Simulation summary

Task: estimate the HSEsol result for K2SSbScTe3 in Pm, monoclinic.
Answer: computed VBM–CBM gap 1.88 eV

Q: What does HSE06 give for AsNb3P3Ta in Cm, monoclinic?
A: The computed VBM–CBM gap is 0.00 eV.